Computed values

compound & symmetry & functional & minimum first-shell coordination distance d_min of Ru [Å] & maximum distance from Ru to its first-shell neighbors [Å] \\
\hline
RuFeP2 & P21/m & GGA-PBEsol & 2.348 & 2.467 \\
Ru7Al3 & C2/m & r²SCAN & 2.529 & 3.106 \\
TaNb2Ru8Co & Cm & r²SCAN & 2.692 & 2.778 \\